DFT results

N12-SX run on In3Ga3Al4P6Sb4 (Cm) (remark: doubtful: it includes the strain energy of another functional's geometry) finished: energy of mixing from In3Al2P3Sb2 and Ga3Al2P3Sb2 in the R3m structure = 4.235 meV/atom